* a-HfO₂ with a surface OH coverage of 6.7 per nm², reaction LaCp3 → La(C5H5)2* + C5H5* (LaCp3 = tris(cyclopentadienyl)lanthanum), cell footprint 1.19 nm²: optB88-vdW//r2SCAN+rVV10 (remark: not checked against measurements; one patch of a glass that a learned potential made) ΔE, separated reactants → adsorbed products, annealed surface -1.47 eV
* clean TiN(100), reaction RuO4 → RuO3* + O* at a full inhibitor layer of 1-hexyne (bound by BuCCH → C6H9* + ½ H2; 5.6 per nm²), less one molecule per cell,, cell footprint 1.78 nm²: optB88-vdW//r2SCAN+rVV10 (remark: not checked against measurements; a surface atom is drawn up, over an unknown barrier; its electronic state is in doubt; other bonds change too; the inhibitors move aside, over an unknown barrier) ΔEr for forming the adsorbed products from the non-interacting reactants -5.69 eV